Computed values

Within DD-r²SCANH, Ba5Ta4O15 (P-3m1) is found to have a theoretical widest gap near the Fermi level of 5.430 eV and a theoretical gap between filled and empty levels of 5.430 eV. In experiments on it, the band gap is 4.06 eV (undoped).
Al-site Ge (Ge_Al) in cubic AlF3 (1 out of 16) was studied in GW (G0W0 from r²SCAN), where its theoretical widest gap near the Fermi level equals 5.729 eV and its theoretical gap between filled and empty levels equals 4.535 eV. In experiments on undoped AlF3 (R-3c), the band gap is 11.0 eV (approximate value).
Within DD-r²SCANH, Cu-site Pd (Pd_Cu) in Cu2SiS3 (Cmc21) (1 out of 12) is found to have a theoretical widest gap near the Fermi level of 1.303 eV, a theoretical gap between filled and empty levels of 1.303 eV, a net spin moment of the cell of 1 μB and a largest spin moment on one atom of 0.529 μB. Measurements on undoped Cu2SiS3 (phase not stated) find a band gap of 2.56 eV.
Within HSE06, Cu-site Mo (Mo_Cu) in delafossite CuLaO2 (R-3m) (1 out of 8) is found to have a theoretical widest gap near the Fermi level of 1.737 eV, a theoretical gap between filled and empty levels of 1.737 eV and a net spin moment of the cell of 5 μB.
Zn-site Ga (Ga_Zn) in In3ZnAsTe4 (P1) (1 out of 4) was studied in HSE06, where its theoretical widest gap near the Fermi level equals 1.245 eV and its theoretical gap between filled and empty levels equals 0.000 eV.
Within DD-r²SCANH, N substituting for O (site 5 of 5) in Cs2Bi2O5 (P1) (20% N) (remark: doubtful: the moment doesn't fit the electron count, so bands are partly filled on this k-mesh) is found to have a theoretical widest gap near the Fermi level of 1.156 eV, a theoretical gap between filled and empty levels of 0.000 eV, a net spin moment of the cell of 0.556 μB and a largest spin moment on one atom of 0.318 μB.
A neutral missing In atom (v_In) (site 3 of 3) in CsIn5S8 (cesium indium sulfide) (C2/m) (42-atom simulation cell) was studied in HSE06, where its theoretical widest gap near the Fermi level equals 1.722 eV and its theoretical gap between filled and empty levels equals 0.000 eV.
Within LC-ωPBE, a neutral Si-on-Ti antisite defect (Si_Ti) in TiHfSi2O8 (Immm) (48-atom simulation cell) is found to have a theoretical widest gap near the Fermi level of 8.726 eV and a theoretical gap between filled and empty levels of 8.726 eV.